Computed values

diamond(111), with one H on each top C atom, after replacing 18.3 H per nm² by F, removal of one surface atom as CF4(g), 0.88 nm² cell
functional: rev-vdW-DF2//r2SCAN+rVV10
remark: not checked against measurements; an upper bound; its electronic state is in doubt
removal energy at the easiest site found, with any ligands taken from the surface: 6.56 eV

In0.5Ga0.5As(110) + 8.2 Cl/nm² (adsorbed on the bare surface), removal of one surface atom as GaCl3(g), 1.46 nm^2 surface supercell
functional: r2SCAN+rVV10
remark: not checked against measurements; a rebuilt layer, which a real surface needn't reach; an upper bound; the alloy is an ordered stand-in
removal energy at the easiest site found, with any ligands taken from the surface: 2.29 eV

Ge(111), with one H on each top Ge atom, after replacing 4.8 H per nm² by Br, removal of one surface atom as GeBr(g), 1.25 nm² cell
functional: r2SCAN+rVV10
remark: not checked against measurements; an upper bound
removal energy at the easiest site found, with any ligands taken from the surface: 4.91 eV

initially bare Ta(110), after adsorbing 3.3 O per nm², removal of one surface atom as Ta(g), 0.92 nm² cell
functional: rev-vdW-DF2//r2SCAN+rVV10
remark: not checked against measurements; an upper bound
removal energy at the easiest site found, with any ligands taken from the surface: 9.58 eV

hydroxylated α-Al2O3(0001) at 15.3 bridging OH per 100 Å², after replacing 5.1 OH per 100 Å² by Br, removal of one surface atom as AlBr3(g), 1.37 nm^2 surface supercell
functional: HSE06//r2SCAN+rVV10
remark: not checked against measurements; a rebuilt layer, which a real surface needn't reach; an upper bound
removal energy at the easiest site found, with any ligands taken from the surface: 1.75 eV

ZrN(100) + 14.3 S/nm² (adsorbed on the bare surface), removal of one surface atom as Zr(g), 0.84 nm^2 surface supercell
functional: rev-vdW-DF2//r2SCAN+rVV10
remark: not checked against measurements; a rebuilt layer, which a real surface needn't reach; an upper bound; its electronic state is in doubt; the slab may be too thin
removal energy at the easiest site found, with any ligands taken from the surface: 11.50 eV

initially bare Si(111)-(2×2) adatom–rest-atom surface after adsorption of 3.9 HF per nm², removal of one surface atom as SiF4(g), 1.53 nm^2 surface supercell
functional: RPBE//r2SCAN+rVV10
remark: not checked against measurements; a rebuilt layer, which a real surface needn't reach; an upper bound
removal energy at the easiest site found, with any ligands taken from the surface: 1.71 eV

initially bare rutile GeO2(110) surface at HBr coverage of 1.9 nm⁻², removal of one surface atom as H2O(g), 1.07 nm^2 surface supercell
functional: RPBE//r2SCAN+rVV10
remark: not checked against measurements; an upper bound; sensitive to the slab's thickness
removal energy at the easiest site found, with any ligands taken from the surface: 2.75 eV

initially bare Rh(100), after adsorbing 0.9 Br per nm², removal of one surface atom as Rh(g), 1.15 nm² cell
functional: RPBE//r2SCAN+rVV10
remark: not checked against measurements; an upper bound
removal energy at the easiest site found, with any ligands taken from the surface: 5.35 eV

Cl-terminated Si0.5Ge0.5(100)-(2×1) (one Cl per dimer atom) after adsorption of 13.1 O atoms/nm², removal of one surface atom as GeO(g), 1.23 nm^2 surface supercell
functional: HSE06//r2SCAN+rVV10
remark: not checked against measurements; a rebuilt layer, which a real surface needn't reach; an upper bound; one random arrangement of the alloy
removal energy at the easiest site found, with any ligands taken from the surface: 2.29 eV

initially bare Cu2O(111), after adsorbing 2.4 HCl per nm², removal of one surface atom as CuCl(g), 1.24 nm² cell
functional: rev-vdW-DF2//r2SCAN+rVV10
remark: not checked against measurements; a rebuilt layer, which a real surface needn't reach; an upper bound
removal energy at the easiest site found, with any ligands taken from the surface: 3.11 eV

initially bare wurtzite ZnO(10-10), after adsorbing 6.0 H per nm², removal of one surface atom as H2O(g), 1.34 nm² cell
functional: RPBE//r2SCAN+rVV10
remark: not checked against measurements; an upper bound
removal energy at the easiest site found, with any ligands taken from the surface: 0.76 eV

4H-SiC(000-1) with one H per top C atom, after an uptake of 2.0 HF nm⁻², removal of one surface atom as SiF(g), 0.98 nm^2 surface supercell
functional: r2SCAN+rVV10
remark: not checked against measurements; a rebuilt layer, which a real surface needn't reach; an upper bound; on the hexagonally stacked one of this polytype's two terraces
removal energy at the easiest site found, with any ligands taken from the surface: 8.92 eV

GaN(10-10) whose top Ga and N atoms carry one NH2 and one H respectively, after adsorbing 8.1 HCl per nm², removal of one surface atom as GaCl3(g), 0.99 nm^2 surface supercell
functional: RPBE//r2SCAN+rVV10
remark: not checked against measurements; an upper bound
removal energy at the easiest site found, with any ligands taken from the surface: 2.01 eV

Cu(111) + 18.2 Br/nm² (adsorbed on the bare surface), removal of one surface atom as CuBr(g), 0.66 nm^2 surface supercell
functional: rev-vdW-DF2//r2SCAN+rVV10
remark: not checked against measurements; a lower structure may exist; a rebuilt layer, which a real surface needn't reach; an upper bound; r2SCAN+rVV10's magnetism here may be an artefact
removal energy at the easiest site found, with any ligands taken from the surface: 1.85 eV

initially bare m-WO3(001) after adsorption of 2.8 HBr/nm², removal of one surface atom as WO2Br2(g), 1.08 nm^2 surface supercell
functional: rev-vdW-DF2//r2SCAN+rVV10
remark: not checked against measurements; an upper bound
removal energy at the easiest site found, with any ligands taken from the surface: 3.64 eV

monolayer MoS2, after adsorbing 1.4 H per nm², removal of one surface atom as H2S(g), 1.40 nm² cell
functional: HSE06//r2SCAN+rVV10
remark: not checked against measurements; an upper bound
removal energy at the easiest site found, with any ligands taken from the surface: -0.02 eV